Computed values

Compound, Space group, Method, Elastic shear modulus [GPa], Elastic modulus [GPa]
MgZrN₂, I4₁/amd, r²SCAN, 142, 345